Simulation summary

r2SCAN+rVV10 predicts that a lone N ad-atom on Ir(100) has a distance to the nearest Ir atom (at its lowest site) of 2.09 Å, a height above the clean surface's outermost atom (at its lowest site) of 0.93 Å, a Bader charge (at its lowest site) of -0.86 e and a magnitude of its Hirshfeld spin moment (at its lowest site) of 0.00 μB.